Simulation summary

We ran r²SCAN on amorphous Ni₅₅W₄₅ with one Ni atom replaced by W (average over sites) (remark: not checked against measurements; a learned potential made the glass; only 2 sites gave a value; sites were chosen for an easy hop of the host's atom) and found that its binding energy to a neighbouring Ni vacancy (positive if they attract) is -0.01 eV.